Computed values

Calculations on an Ir substitutional on Pd (IrPd) in vacancy-ordered double perovskite Cs2PdI6 (1 in 4) with PBEsol yield an energy of substitution of 0.73 eV.
With PBE, we obtain for an Al substitutional on Si (AlSi) in WSiC2 (space group P6_3mc) (1 in 8) (remark: doubtful: it includes the strain energy of another functional's geometry) an energy of substitution of 0.12 eV.
With r²SCAN, we obtain for a P substitutional on Ge (PGe) (site 1 of 3) in SiGe (space group P3m1) (1 in 12) (remark: doubtful: it includes the strain energy of another functional's geometry) an energy of substitution of 0.36 eV.
Calculations on a Sb substitutional on Pb (SbPb) (site 2 of 2) in Pb3ZrTi2O9 (space group Pmm2) (1 in 6) with SevenNet-0+D3(BJ) (machine-learned potential) yield an energy of substitution of 0.44 eV.
Calculations on a Nb substitutional on Mo (NbMo) (site 2 of 2) in TaMoN2 (space group P3m1) (1 in 8) with PBEsol yield an energy of substitution of -1.42 eV.
With vdW-DF-cx, we obtain for a Si substitutional on Ga (SiGa) (site 1 of 3) in InGa3N4 (space group P3m1) (1 in 12) (remark: doubtful: it includes the strain energy of another functional's geometry) an energy of substitution of -0.36 eV.
With AM05, we obtain for a Hg substitutional on In (HgIn) (site 2 of 2) in In2GaSb3 (space group P3m1) (1 in 8) (remark: doubtful: it includes the strain energy of another functional's geometry) an energy of substitution of 0.53 eV.
Calculations on W substituting for Mo in γ-MoC (space group P-6m2) (1 in 18) with vdW-DF (remark: doubtful: it includes the strain energy of another functional's geometry) yield an energy of substitution of -0.02 eV.
Calculations on a Zn substitutional on Ga (ZnGa) in gallium(III) nitride (GaN) (space group Cmc2_1) (under -1.2% of biaxial strain in the (11-20) plane, 1 in 16) with LDA (remark: doubtful: it includes the strain energy of another functional's geometry) yield an energy of substitution of 2.39 eV.
Calculations on a Ge substitutional on Ga (GeGa) in InGa2P3 (space group I-4m2) (1 in 10) with MACE-MPA-0 (machine-learned potential) yield an energy of substitution of 1.25 eV.
Calculations on a Sn substitutional on Ti (SnTi) in HfTiS4 (space group P-3m1) (1 in 4) with PET-OMat-S+D3(BJ) (machine-learned potential) yield an energy of substitution of 2.91 eV.
With rSCAN, we obtain for Bi substituting for Sn in SnSeO4 (space group Pnma) (1 in 4) (remark: doubtful: it includes the strain energy of another functional's geometry) an energy of substitution of 0.85 eV.
Calculations on an Y substitutional on Zr (YZr) (8-fold site) in Zr3GeO8 (space group I-42m) (1 in 6) with PBE (remark: doubtful: it includes the strain energy of another functional's geometry) yield an energy of substitution of 1.93 eV.
Calculations on a F substitutional on O (FO) (site 5 of 5) in GeSiO4 (space group C2) (1 in 24) with PBE (remark: doubtful) yield an energy of substitution of 2.48 eV.
Calculations on Sb substituting for N (site 1 of 6) in InGa5N6 (space group Cm) (1 in 18) with PBE+D3 (remark: doubtful: it includes the strain energy of another functional's geometry) yield an energy of substitution of 5.65 eV.
With PET-MAD-S 1.6 (machine-learned potential), we obtain for a Na substitutional on Hf (NaHf) in HfZrC (space group Pmn2_1) (1 in 8) an energy of substitution of 3.09 eV.